DFT results

hexagonal CdZn₃Se₄(101̄0) in P6₃mc | r²SCAN+rVV10 | ionisation energy: 5.94 eV
cubic NiGe₂ in Fm3̄m, spin-orbit: if heavy | isotropic Eliashberg theory in r²SCAN | isotropic Eliashberg Tc: 0.2 K
Na2InGaSn4 in P21, (001) surface | r²SCAN+rVV10 | γ_surf: 0.73 J m-2
tetragonal Ca₂Bi in I4/mmm | Boltzmann equation in r²SCAN+rVV10 | relative coherence contribution to the lattice thermal conductivity at 300 K (dispersion-corrected r2SCAN): 4.00 % | lattice thermal conductivity anisotropy ratio κ_max/κ_min at 300 K (BTE, r2SCAN): 1.21 | lattice thermal conductivity along the least conductive direction at 300 K (BTE, r2SCAN): 2.59 W/m-K | mean relative phonon linewidth at 300 K (dispersion-corrected r2SCAN): 2.2 % | direction-averaged lattice contribution to the thermal conductivity at 300 K from Boltzmann transport theory at the r2SCAN level: 2.95 W/m-K
monoclinic P₂O₅ in C2/c | PBE0 | ΔEf: -1.98 eV/atom [measured: P4O10 (phase not stated): formation enthalpy -713.2 kcal/mol (298 K, relative to white phosphorus)]
trigonal Ba₂Nb₃O₉ in P3̄m1 | r²SCAN | rms group velocity of electrons at the Fermi energy: 5.75 10⁵ m/s | unscreened plasma frequency along a: 3.33 eV | ħω_p,b: 3.33 eV | c-axis plasma frequency: 3.28 eV
TlGaO2 in R32 | a fit to the RPA's screening (on r²SCAN's bands) | inverse screening length: 1.31 Å⁻¹
monoclinic BiZn₄Sb₇O₁₆ in Pm | HSE06 | computed E_gap: 3.45 eV
rhombohedral Y₂CF₂ in R3̄m | r²SCAN | computed direct gap Eg^dir: 1.08 eV
TbBO3 in C2/c | r²SCAN, quasi-harmonic to first order | thermal expansion coefficient along the c axis at 300 K calculated with r2SCAN: 3.7 ×10⁻⁶ K⁻¹
orthorhombic HfSnO₄ in Pmn2₁ | HSE06 | computed direct gap Eg^dir: 4.11 eV | computed band gap with SOC: 4.11 eV
orthorhombic Na₂AuSb in Cmcm | r²SCAN+rVV10 | bulk elastic modulus: 30 GPa